Simulation summary

When Rh3ReAs4 (Pm) is calculated with r2SCAN meta-GGA, the mean distance from the Re site to its 6 nearest neighbours is 2.536 Å.
We ran r²SCAN+D3(BJ) on monoclinic Hf₂ReS₅Te (Cm) and found that its mean distance from the Re site to its 6 nearest neighbours is 2.535 Å.